rhombohedral gallium aluminum oxide (GaAlO<sub>3</sub>) [R-3], (0001) face, 4.5 Å film | WC (remark: doubtful: it includes the strain energy of another functional's geometry) | E<sub>surf</sub>: 1.43 J/m2
InGaTe2, sheet | HSE06@PBE (remark: doubtful) | electron affinity χ: 3.82 eV
orthorhombic palladium nickel germanide (PdNiGe<sub>2</sub>) [Pmn2<sub>1</sub>], (100) face, 5.3 Å film | DFT (PBEsol) | mean nearest-neighbour distance: 2.354 Å | slab thickness between the outermost nuclei: 3.554 Å | shortest interatomic contact: 2.299 Å
InGaAlP3 [P3m1], (11-20) surface, 5.9 Å film | PBE+D3 (remark: doubtful: it includes the strain energy of another functional's geometry) | E<sub>surf</sub>: 0.92 J/m2
monoclinic ordered W<sub>0.5</sub>Mo<sub>0.5</sub>Te<sub>2</sub> [Pm], freestanding sheet, 2 layers | PBE+D3(BJ) | E<sub>vac</sub> − E<sub>F</sub>: 4.39 eV
VSe2 [P-3m1], sheet, 1 layer | vdW-DF-cx (remark: not the ground state) | net magnetization: 0.13 μ_B/atom
cubic iron(111) slab [Fm-3m], 5.9 Å film | DFT (PBEsol) | mean nearest-neighbour distance: 2.391 Å | slab thickness between the outermost nuclei: 3.893 Å | shortest interatomic contact: 2.391 Å
Al5P2As3 [I-4m2] | WC (remark: doubtful: it includes the strain energy of another functional's geometry) | E<sub>f</sub>: -0.52 eV/atom